Simulation summary

r²SCAN+rVV10 with HSE06 band edges predicts that ZrO2(001) [P42/nmc]/SrSiO3(11-1) [C2/c] has an Ev(ZrO2) - Ev(SrSiO3) of 0.130 eV and an Ec(ZrO2) - Ec(SrSiO3) of -0.635 eV.
r²SCAN+rVV10 with HSE06 band edges gives ZrO2(100) [Pca21]/CaSb2O6(10-12) [P-31m] an Ev(ZrO2) - Ev(CaSb2O6) of 0.621 eV and an Ec(ZrO2) - Ec(CaSb2O6) of 1.32 eV.
r²SCAN+rVV10 with HSE06 band edges predicts that I222 Ag2BaSnS4(001) on Fm-3m Tl2PtCl6(100) has an Ev(Ag2BaSnS4) - Ev(Tl2PtCl6) of 1.90 eV and an Ec(Ag2BaSnS4) - Ec(Tl2PtCl6) of 0.663 eV.
r2SCAN meta-GGA gives orthorhombic KBeAs (No. 62) an elastic shear modulus of 14 GPa and a modulus of elasticity in tension of 36 GPa.
DFT (PBEsol) gives CoNi (Pmma) a magnetic moment per atom of 1.19 Bohr magnetons per atom. As measured, Co0.5Ni0.5 (alloy, fcc, Fm-3m) has a saturation moment per atom of 1.173 μB (298 K).
r²SCAN+rVV10 predicts that SrSe(100) [Fm-3m]/BaCeO3(010) [Pnma] has a work of separation (WoS) of 1.11 J/m², a minimum interfacial distance of 2.64 angstrom and a dipole potential step across the interface of 1.71 eV.
r²SCAN+rVV10 gives CuAlSe2(101) [I-42d]/MoS2(0001) [R3m] a work of separation (WoS) of 0.232 J/m², a minimum interfacial distance of 2.27 angstrom and a dipole potential step across the interface of 0.304 eV.
r²SCAN+rVV10 gives P42/mnm SnO2(100) on I4/mmm Ba2ZrS4(001) a work of separation (WoS) of 1.09 J/m², a minimum interfacial distance of 2.43 angstrom and a dipole potential step across the interface of 2.79 eV.